{"formula": "O_N at an interfacial N dangling bond with Si2Ga back-bonds in Si3N4 on the polar faces of Al0.25Ga0.75N", "case": "1.4 Å on the a-Si3N4 side of interface 1, Al0.25Ga0.75N(0001) metal face", "xc": "HISS", "remark": "one site in one model; the defect moves or rebonds away from this site; not checked against measurements", "passivation ΔE referenced to molecular O2 and N2, midgap Fermi level of Al0.25Ga0.75N, negative if exothermic [eV]": -3.28}
{"formula": "N dangling bond (backed by two Si) with O in place of the N near the interface of nitrided SiO2 on Si(110)", "case": "located in Si, interface 2 at a distance of 0.2 Å", "xc": "HISS", "remark": "one site in one model; the defect moves or rebonds away from this site; not checked against measurements", "passivation reaction energy (negative if exothermic) exchanging atoms with O2 molecules and N2 molecules at a Fermi level at mid-gap of Si [eV]": -3.73}